CsRbNi$_{15}$In$_{13}$Sb$_{4}$ (R3m, No. 160) was studied in r2SCAN+rVV10, where its net magnetic moment μ equals 0.00 μB/atom. In$_{8}$Ge$_{7}$O$_{24}$(CO$_{4}$) (Pm, No. 6) was studied in DFT (r2SCAN), where its net magnetic moment μ equals 0.00 μB/atom.